Computed values

Calculations on La6LuScO2 (No. 225) with HISS+SOC yield a density of states within about 0.2 eV of the Fermi energy of 0.652 states/eV per atom.

Calculations on Ta4CP2N (No. 164) with LDA+SOC yield a density of states within about 0.2 eV of the Fermi energy of 0.448 states/eV per atom.

With GAM, we obtain for Nb2SnSSe5 (No. 156) a density of states within about 0.2 eV of the Fermi energy of 0.540 states/eV per atom.

With LDA, we obtain for CoNi3 (No. 166) (+1.6% biaxial strain in the (0001) plane) a density of states within about 0.2 eV of the Fermi energy of 1.361 states/eV per atom, a Fermi velocity averaged over the Fermi surface of 2.672 10⁵ m/s, a near-E_F spin polarization of -74.15 % and a largest atomic spin magnetic moment of 1.634 Bohr magnetons. Experimentally, unstrained CoNi3 (Fm-3m) has an ordered moment of 1.9 μB (for Co, neutron diffraction).

Calculations on Cu5Sn2 (P4/mmm) with PBEsol yield a density of states within about 0.2 eV of the Fermi energy of 0.306 states/eV per atom.

With WC, we obtain for FePd2Rh (No. 119) (at 4 GPa) a density of states within about 0.2 eV of the Fermi energy of 1.294 states/eV per atom, a Fermi velocity averaged over the Fermi surface of 2.459 10⁵ m/s, a near-E_F spin polarization of 6.91 % and a largest atomic spin magnetic moment of 3.104 Bohr magnetons.

With PBEsol+SOC, we obtain for Hf2WB2 (No. 127) (on the lattice of Ta2WB2) a density of states within about 0.2 eV of the Fermi energy of 0.444 states/eV per atom.

Calculations on Mg3Lu (Fm-3m) with SOGGA yield a density of states within about 0.2 eV of the Fermi energy of 0.450 states/eV per atom and a Fermi velocity averaged over the Fermi surface of 7.404 10⁵ m/s.

With HSE06, we obtain for Sr2AgAu4Sb3 (No. 115) (on the lattice of Ba2AgAu4Sb3) a density of states within about 0.2 eV of the Fermi energy of 0.221 states/eV per atom.

With LDA, we obtain for MgAuZn2 (No. 139) (on the lattice of MgPdZn2) a density of states within about 0.2 eV of the Fermi energy of 0.273 states/eV per atom and a Fermi velocity averaged over the Fermi surface of 9.858 10⁵ m/s.

Calculations on SrRuP (No. 129) (-2.4% biaxial strain in the (001) plane) with PBEsol yield a density of states within about 0.2 eV of the Fermi energy of 0.561 states/eV per atom, a strain energy per atom of 14.70 meV atom⁻¹ and a ⟨σ_∥⟩ (tension positive) of -4.306 GPa.

With LDA, we obtain for Sc3Ga (I4/mmm) a density of states within about 0.2 eV of the Fermi energy of 1.210 states/eV per atom and a Fermi velocity averaged over the Fermi surface of 1.948 10⁵ m/s.

With TASK, we obtain for In4AlPBi4 (No. 119) a density of states within about 0.2 eV of the Fermi energy of 0.033 states/eV per atom.

Calculations on Sn2Ge5C (No. 35) (-0.8% biaxial strain in the (100) plane) with AM05+SOC yield a density of states within about 0.2 eV of the Fermi energy of 0.120 states/eV per atom.

With MS-PBEl, we obtain for Ti3Zr3Au2 (R32) (on the lattice of Ti3Nb3Au2) a density of states within about 0.2 eV of the Fermi energy of 0.839 states/eV per atom.

Calculations on TiReSSe3 (No. 156) with r2SCAN+D3(BJ) yield a density of states within about 0.2 eV of the Fermi energy of 0.506 states/eV per atom, a near-E_F spin polarization of 64.95 % and a largest atomic spin magnetic moment of 0.585 Bohr magnetons.